First-principles data

Compound; Case; Functional; Remark; Result
RhCl(PF3)2 on Al-precovered Rh(111) (11.4 Al/nm²); A = 1.57 nm²; rev-vdW-DF2; "this method missed its lab check on clean surfaces; the surface itself rearranges; the layer rearranges into a lower form than its reference; an adsorbed state may be short-lived; it may split as it lands; the search may have missed a lower arrangement of the layer"; adsorption energy (negative if bound) -4.50 eV
NH3 on CH3/Ru(0001) at a precoverage of 6.9 CH3/nm²; A = 1.02 nm²; r2SCAN+rVV10//rev-vdW-DF2; the same calculation in rev-vdW-DF2 missed its lab check on clean surfaces; "adsorption energy (negative if bound) -0.91 eV; change in adsorption energy from the clean surface (positive if weaker) 0.39 eV"
RuO4 adsorbed on Si(111), with one Cl on each top Si atom; coverage 0.87 per nm², intact; HSE06-D3//r2SCAN+rVV10; "not checked against measurements; at best metastable, as a reacted form is lower in r2SCAN+rVV10"; adsorption energy (negative if bound) -0.30 eV
atomic Cl on tetragonal-phase WSi2(112), Si termination, precovered by 4.8 CH3 groups per nm²; A = 1.24 nm²; RPBE//rev-vdW-DF2; the same calculation in rev-vdW-DF2 missed its lab check on clean surfaces; "adsorption energy (negative if bound) -2.23 eV; change in adsorption energy from the clean surface (positive if weaker) 1.26 eV"
Hf(NMe2)4 adsorbed on bare Ge(111), with adatoms and rest atoms (2×2); molecular adsorption, coverage 0.60 nm⁻²; ωB97M-V//r2SCAN+rVV10; the same calculation in r2SCAN+rVV10 missed its lab check; adsorption energy (negative if bound) -1.58 eV
acetylacetone (enol) adsorbed on hydroxylated MgO(111), with 13.1 bridging OH per nm²; molecular adsorption, coverage 1.09 nm⁻²; ωB97M-V//r2SCAN+rVV10; "not checked against measurements; at best metastable, as a reacted form is lower in r2SCAN+rVV10"; adsorption energy (negative if bound) -0.64 eV
CH3CH(CH3)NCCH2* on Al/Cu-terminated η2-CuAl(001), Miller indices in the b < c < a setting; -; optB88-vdW//rev-vdW-DF2; the same calculation in rev-vdW-DF2 missed its lab check; "adsorption energy (negative if bound) -2.86 eV; formation energy (against CH4(g), NH3(g) and H2(g)) 3.22 eV"
B2H6 adsorbed on GaN(0001), with OH on three in four of the top Ga atoms and H2O on the rest; coverage 0.95 per nm², intact; HSE06-D3//r2SCAN+rVV10; "not checked against measurements; the slab has an unscreened polarization field; the surface is metastable, as it has a lower form; at best metastable, as a reacted form is lower in r2SCAN+rVV10"; adsorption energy (negative if bound) -0.32 eV
dicobalt hexacarbonyl tert-butylacetylene adsorbed on bare TiN(111), ending in Ti; molecular adsorption, coverage 0.68 nm⁻²; rev-vdW-DF2; "the same calculation in r2SCAN+rVV10 missed its lab check; partly dissociated, with a bond stretched by over 18%; at best metastable, as a reacted form is lower in r2SCAN+rVV10"; adsorption energy (negative if bound) -13.00 eV
EtOH adsorbed on α-quartz SiO2(10-10) with 7.6 vicinal silanols per nm²; coverage 0.76 per nm², intact; r2SCAN+rVV10; this method missed its lab check; adsorption energy (negative if bound) -0.82 eV
Ru(EtCp)2 adsorbed on Al-terminated RuAl(100) precovered with 6.2 CH3 per nm²; A = 1.61 nm²; r2SCAN+rVV10//rev-vdW-DF2; the same calculation in rev-vdW-DF2 missed its lab check on clean surfaces; adsorption energy (negative if bound) -0.97 eV
SiH3Br adsorbed on the (010) surface of ScSi with mixed Sc/Si termination (lattice parameters c < a < b); -; RPBE//rev-vdW-DF2; "the same calculation in rev-vdW-DF2 missed its lab check; some starts fell apart, so it may be short-lived"; "adsorption energy (negative if bound) -0.94 eV; formation energy (against SiH4(g), HBr(g) and H2(g)) -1.62 eV"
Ti(N(CH3)2)2Cl2 adsorbed on Al-terminated Al3Ti(110) precovered with 2.9 CH3CH(CH2)CH3 per nm²; 1.4 nm² cell; RPBE//rev-vdW-DF2; "the same calculation in rev-vdW-DF2 missed its lab check on clean surfaces; the layer rearranges into a higher form than its reference, and a lower one may exist; the search may have missed a lower arrangement of the layer"; "adsorption energy (negative if bound) 2.39 eV; change in adsorption energy from the clean surface (positive if weaker) 2.55 eV"
WF6 on C-type (bixbyite) Y2O3(111) after fluorination to 9.3 F per square nanometre; molecular adsorption, coverage 0.52 nm⁻²; ωB97M-V//r2SCAN+rVV10; "not checked against measurements; one of several forms of this termination"; adsorption energy (negative if bound) -2.50 eV
CH3CH2I on Br-precovered Mo(110) (5.3 Br/nm²); A = 1.12 nm²; optB88-vdW//rev-vdW-DF2; the same calculation in rev-vdW-DF2 missed its lab check on clean surfaces; "adsorption energy (negative if bound) -0.88 eV; change in adsorption energy from the clean surface (positive if weaker) 0.53 eV"
PH3 adsorbed on Co(0001) precovered with 1 ML H in fcc hollows; molecular adsorption, coverage 1.19 nm⁻²; vdW-DF2; not checked against measurements; adsorption energy (negative if bound) 0.01 eV
CH3F adsorbate on NiAl(100), Al-terminated; -; RPBE//rev-vdW-DF2; the same calculation in rev-vdW-DF2 missed its lab check; "adsorption energy (negative if bound) -0.01 eV; formation energy (against CH4(g), HF(g) and H2(g)) 1.20 eV"
AlCl3 adsorbed on the Co-precovered (17.6 nm⁻²), Al/Co-terminated (110) surface of CoAl; A = 0.91 nm²; optB88-vdW//rev-vdW-DF2; "the same calculation in rev-vdW-DF2 missed its lab check on clean surfaces; an adsorbed state may be short-lived; it may split as it lands"; adsorption energy (negative if bound) -2.21 eV
RhCl(CO)2 adsorbed on Si-terminated MnP-type RhSi(011) (axes b < a < c) precovered with 20.2 Rh per nm²; A = 1.58 nm²; optB88-vdW//rev-vdW-DF2; "the same calculation in rev-vdW-DF2 missed its lab check on clean surfaces; the surface itself rearranges; an adsorbed state may be short-lived; it may split as it lands"; adsorption energy (negative if bound) -4.86 eV
CF4 on fluorinated anatase TiO2(101), 5.2 terminal + 5.2 bridging F per nm²; molecular adsorption, coverage 0.86 nm⁻²; rev-vdW-DF2//r2SCAN+rVV10; not checked against measurements; adsorption energy (negative if bound) -0.14 eV
SiH3CH3 adsorbate on the NiSi(111) slab with mixed Ni–Si termination and a pre-existing adlayer of 2.6 PF3 units per nm²; A = 1.16 nm²; optB88-vdW//rev-vdW-DF2; the same calculation in rev-vdW-DF2 missed its lab check on clean surfaces; "adsorption energy (negative if bound) -0.47 eV; change in adsorption energy from the clean surface (positive if weaker) -0.05 eV"
N2 adsorbed on hydroxylated wurtzite ZnO(0001) with 5.6 bridging OH per nm²; molecular adsorption, coverage 0.92 nm⁻²; r2SCAN+rVV10; "not checked against measurements; the slab has an unscreened polarization field"; adsorption energy (negative if bound) -0.18 eV
SiHCl3 adsorbate on the clean (110) surface of tantalum; molecular adsorption, coverage 0.81 nm⁻²; vdW-DF2; "the same calculation in r2SCAN+rVV10 missed its lab check; at best metastable, as a reacted form is lower in r2SCAN+rVV10"; adsorption energy (negative if bound) -0.33 eV
Ru(EtCp)2 adsorbed on bare In0.5Ga0.5As(110); coverage 0.51 per nm², intact; rev-vdW-DF2//r2SCAN+rVV10; "the same calculation in r2SCAN+rVV10 missed its lab check; the alloy is an ordered stand-in"; adsorption energy (negative if bound) -0.83 eV
SiH2I2 adsorbed on Ru/Si-terminated CsCl-type RuSi(110) precovered with 6.2 CO per nm²; 0.97 nm² cell; r2SCAN+rVV10//rev-vdW-DF2; "the same calculation in rev-vdW-DF2 missed its lab check on clean surfaces; it may split as it lands"; "adsorption energy (negative if bound) -1.26 eV; change in adsorption energy from the clean surface (positive if weaker) 0.82 eV"
hydroxylated monoclinic HfO2(001) (7.6 bridging OH per nm²) with adsorbed WCl5; molecular adsorption, coverage 0.95 nm⁻²; rev-vdW-DF2//r2SCAN+rVV10; "not checked against measurements; a bond of the surface opens"; adsorption energy (negative if bound) -2.30 eV
Al(CH3)2Cl adsorbed on Al/Cu-terminated θ-CuAl2(101); -; optB88-vdW//rev-vdW-DF2; the same calculation in rev-vdW-DF2 missed its lab check; "adsorption energy (negative if bound) -1.30 eV; formation energy (against Al(s), CH4(g), HCl(g) and H2(g)) -1.37 eV"
CH3CHCH2 adsorbed on the (131) surface of C54-phase TiSi2 with mixed Si/Ti termination (lattice parameters a < b < c); -; RPBE//rev-vdW-DF2; the same calculation in rev-vdW-DF2 missed its lab check; "adsorption energy (negative if bound) -0.44 eV; formation energy (against CH4(g) and H2(g)) 2.60 eV"
CHF3 adsorbed on fluorinated rutile SnO2(110), with 4.7 terminal F and 4.7 bridging F per nm²; coverage 0.78 per nm², intact; ωB97M-V//r2SCAN+rVV10; "not checked against measurements; depends on the slab's thickness"; adsorption energy (negative if bound) -0.33 eV
CO adsorbed on silicon-terminated ZrSi2(021) (lattice axes c < a < b); -; optB88-vdW//rev-vdW-DF2; the same calculation in rev-vdW-DF2 missed its lab check; "adsorption energy (negative if bound) -1.12 eV; formation energy (against CH4(g), H2O(g) and H2(g)) 1.52 eV"
SiF4 adsorbed on Si-terminated IrSi(011) (axes b < a < c) precovered with 10.2 F per nm²; A = 1.57 nm²; r2SCAN+rVV10//rev-vdW-DF2; "the same calculation in rev-vdW-DF2 missed its lab check on clean surfaces; the surface itself rearranges; the layer rearranges into a lower form than its reference; the layer has a lower arrangement that the search missed; the search may have missed a lower arrangement of the layer; may include a further rebuilding of the surface"; "adsorption energy (negative if bound) -0.27 eV; change in adsorption energy from the clean surface (positive if weaker) 0.06 eV"
H2 adsorbate on the clean (100) surface of copper; molecular adsorption, coverage 0.99 nm⁻²; vdW-DF2; the same calculation in r2SCAN+rVV10 missed its lab check; adsorption energy (negative if bound) -0.05 eV